Calculated properties

AlMe2(OiPr) adsorbed on α-cristobalite SiO2(101) with 4.9 Si-CH3 per nm², associative (non-dissociative) adsorption at 0.61 nm⁻²; ωB97M-V//r²SCAN+rVV10 (remark: not checked against measurements; counts from the monomer, though the vapour can be largely dimers); E_ads (negative for stable adsorption) -0.55 eV
zinc-blende GaAs [F-43m], interstitial N; DD-RSH-CAM; nearest-neighbour distance dNN of N (neighbour: As), charge +1 1.75 Å; nearest-neighbour distance dNN of N (neighbour: As), charge 0 1.78 Å; nearest-neighbour distance dNN of N (neighbour: As), charge -1 1.82 Å